Computed values

* InN₆Sc₄Y (space group Cm, No. 8): PET-OMAD-S (machine-learned potential) E_f -1.65 eV/atom
* MoSeTe₃V (space group P3m1, No. 156): rev-vdW-DF2 E_f -0.38 eV/atom
* BCT-zinc oxide: SCAN (remark: doubtful: it includes the strain energy of another functional's geometry) E_f -1.62 eV/atom [measured: ZnO (wurtzite, P63mc): formation enthalpy -350.5 kJ/mol (298.15 K)]
* BCGa₂W₂ (space group Amm2, No. 38): PET-MAD-S 1.6 (machine-learned potential) E_f 0.34 eV/atom
* aluminum niobate (AlNbO₄) (space group Pbcn, No. 60): SevenNet-0 (machine-learned potential) E_f -2.77 eV/atom
* Mn₂NiPd (space group P4/mmm, No. 123): optB86b-vdW (remark: doubtful: it includes the strain energy of another functional's geometry) E_f -0.08 eV/atom
* Rb2Cu3S4 (space group Fmmm): AM05 (remark: doubtful: it includes the strain energy of another functional's geometry) E_f -0.43 eV/atom
* Co₂PdSi₆ (space group Immm, No. 71): GGA-PBE (remark: doubtful: it includes the strain energy of another functional's geometry) E_f -0.37 eV/atom
* rutile niobium dioxide (space group P4₂/mnm, No. 136): GGA-PBEsol E_f -2.65 eV/atom [measured: formation enthalpy -797 kJ/mol, or -2.75 eV/atom (rutile type)]
* O₄SiSn (space group C2, No. 5): LDA (remark: doubtful: it includes the strain energy of another functional's geometry) E_f -2.25 eV/atom
* HfTi3O8 (space group C2/m): GGA-PBE E_f -3.10 eV/atom
* CN₃RuW₃ (space group P3m1, No. 156): SevenNet-l3i5 (machine-learned potential) E_f -0.02 eV/atom